| Compound | Symmetry | Theory | Mean clamped-ion dielectric constant | n_∞ (orientational average) | Birefringence (n_e − n_o) |
|---|---|---|---|---|---|
| RbNaCdSnCl6 | R3, No. 146 | DFT-r2SCAN | 3.382 | 1.839 | -0.040 |